Ca2PbS3 (calcium lead sulfide) (Cmcm, no. 63) by r²SCAN+rVV10, averaged at 300 K => mean hole mass 0.23 mₑ
Tb3YN2 (P63/mmc) by DFT-r2SCAN (remark: 4f moments left out) => magnetic moment 0.00 μB/atom
cubic YOF (F-43m, no. 216) by a fit to the RPA's screening (on r²SCAN's bands) => inverse range of the screening 1.46 Å⁻¹
Ca2Ru2O7 (calcium ruthenium oxide) (P21, no. 4) by DFT-r2SCAN => lowest optical vibration at Γ 76 cm⁻¹
VNiBe2 (Fm-3m) by DFT-PBEsol => calculated band gap 0.00 eV
La8LuSc5Al2O24 (P-1, no. 2) by DFT-r2SCAN (remark: without LO-TO splitting) => highest zone-center phonon 701 cm-1
ZrRhSi (P-62m), spin-orbit: if heavy by isotropic Eliashberg theory in r²SCAN => superconducting temperature by isotropic Eliashberg theory in r2SCAN, with any correction for spin-orbit coupling 3.1 K
Sr3La3Bi2Se4 (P-3m1) by Meep, on r²SCAN => wire-grid extinction ratio at 248 nm 35.1 dB, wire-grid transmittance at 248 nm 44 %
Pb3Cd2O8 (P63mc) by DFT-HSE06 => calculated least direct gap 1.23 eV
BaCd4S5 (P-4m2) by DFT-HSE06 => calculated least direct gap 2.46 eV
LiSnB6 (lithium tin boride) (Cmce, no. 64) by r²SCAN+rVV10 => volume 10.1 Å³/atom
TiCl2 (titanium chloride) (P63/mmc, no. 194) by DFT-HSE06 => calculated band gap 1.30 eV
YBC5 (Amm2, no. 38) by DFT-r2SCAN => volume 9.8 Å³/atom
Cu5CdSn2Te4Se4 (102) surface (P-42m, no. 111) by DFT-r2SCAN => surface energy 0.40 J/m2
Al2Ta6O11 (aluminum tantalum oxide) (P-3m1, no. 164) by DFT-HSE06 => calculated least direct gap 2.04 eV
Tl2Ni2O7 (thallium nickel oxide) (Imma, no. 74) by r²SCAN+U => lattice thermal conductivity along a at 300 K by the Boltzmann equation in r2SCAN+U 1.69 W/(m K), lattice thermal conductivity along b at 300 K by the Boltzmann equation in r2SCAN+U 1.95 W/(m K), lattice thermal conductivity along c at 300 K by the Boltzmann equation in r2SCAN+U 1.25 W/(m K), lattice thermal conductivity in its best direction at 300 K by the Boltzmann equation in r2SCAN+U 1.95 W/(m K), free path beyond which half of the heat is carried at 300 K by the Boltzmann equation in r2SCAN+U 1.7 nm, mean lattice thermal conductivity with one isotope of each element at 300 K by the Boltzmann equation in r2SCAN+U 1.63 W/(m K)
NiRu(BO3)2 (R-3, no. 148) by r²SCAN+U => calculated least direct gap 0.46 eV
Hf2ZrMoO (hafnium zirconium molybdenum oxide) (P4/mmm, no. 123), (112)-oriented surface by DFT-PBEsol => work function 3.55 eV
TlLaSe2 (thallium lanthanum selenide) (R-3m, no. 166) by r²SCAN+rVV10 => formation energy -1.65 eV/atom
MoHS (Pm, no. 6) by DFT-r2SCAN => density 4.65 g/cm³, cohesive energy 3.86 eV/atom, states at Fermi level 0.357 per eV per atom
AlWSiON3 (P3m1, no. 156) by DFT-r2SCAN => formation energy -1.55 eV/atom
Mg3Sb2 (P-3m1), temperature: 300 by DFT-r2SCAN => lattice thermal conductivity along c at 300 K by the Boltzmann equation in r2SCAN 1.40 W/(m K) [observed: thermal conductivity 1.4 W/(m K) (300 K, lattice part, p-type, approximate)]
MgWN2 (P63/mmc) by DFT-r2SCAN => density 10.15 g/cm³, energy above competing phases -201 meV/atom, cohesive energy 5.90 eV/atom
Dy2Ge6Se9 (R-3m, no. 166) by r²SCAN+rVV10 => formation energy -0.71 eV/atom